Computed values

Compound & Space group & System & Theory & Remark & Result & observed \\
\hline
Cu5ZnP2BiAs & Amm2 & - & RPBE & - & density of states within about 0.2 eV of the Fermi energy 0.410 states/eV per atom & - \\
B2 ScPt & Pm-3m & - & r²SCAN & - & density of states within about 0.2 eV of the Fermi energy 0.550 states/eV per atom; Fermi-surface average of v_F 7.710 10⁵ m/s & - \\
MgReAs2 & R3m & - & rev-vdW-DF2 & - & density of states within about 0.2 eV of the Fermi energy 0.877 states/eV per atom; Fermi-surface average of v_F 2.600 10⁵ m/s & - \\
SnMgTe2 & R-3m & under 3 GPa pressure & GGA-PBEsol & doubtful & density of states within about 0.2 eV of the Fermi energy 0.068 states/eV per atom & - \\
La2NiMnS6 & Fm-3m & under 2.5 GPa pressure & GGA-PBE & - & density of states within about 0.2 eV of the Fermi energy 0.327 states/eV per atom; electron spin polarization in an energy window around E_F -14.48 %; maximum local spin moment 3.143 μ_B & - \\
CuWMoAl & F-43m & same cell size and shape as TiWMoAl & r²SCAN & - & density of states within about 0.2 eV of the Fermi energy 0.505 states/eV per atom; Fermi-surface average of v_F 5.384 10⁵ m/s & - \\
BiInAsSb & R3m & same cell size and shape as BiAlAsSb & GGA-PBEsol & - & density of states within about 0.2 eV of the Fermi energy 0.543 states/eV per atom & - \\
FeCo3 & Pmm2 & -3% biaxial strain in the (010) plane & LDA & - & density of states within about 0.2 eV of the Fermi energy 1.085 states/eV per atom; Fermi-surface average of v_F 2.371 10⁵ m/s; electron spin polarization in an energy window around E_F -70.38 %; maximum local spin moment 2.551 μ_B & - \\
full-Heusler LiIrGa2 & - & - & r²SCAN & - & density of states within about 0.2 eV of the Fermi energy 0.358 states/eV per atom; Fermi-surface average of v_F 8.753 10⁵ m/s; Hill shear modulus 43.78 GPa; E_Hill 119.1 GPa; second-order elastic constant C11 160.0 GPa; second-order elastic constant C12 133.4 GPa & - \\
Nb2Zr2TiN5 & R-3m & on the lattice of Hf2Zr2TiN5 & WC & doubtful: the k-mesh, or the interpolation on it, may be too coarse & density of states within about 0.2 eV of the Fermi energy 0.384 states/eV per atom & - \\
L12 Pt3Fe & Pm-3m & - & GGA-PBE & not the ground state & density of states within about 0.2 eV of the Fermi energy 1.107 states/eV per atom; Fermi-surface average of v_F 3.171 10⁵ m/s; electron spin polarization in an energy window around E_F -36.29 %; maximum local spin moment 3.259 μ_B & ordered moment = 3.3 μB (Cu3Au type, for Fe, atomically ordered, neutron diffraction) \\
HfTi3N2 & Amm2 & +0.5% biaxial strain in the (010) plane & GGA-PBEsol & - & density of states within about 0.2 eV of the Fermi energy 0.482 states/eV per atom; E(ε) − E(0) 0.958 meV per atom; average in-plane stress (tensile positive) 2.421 GPa & - \\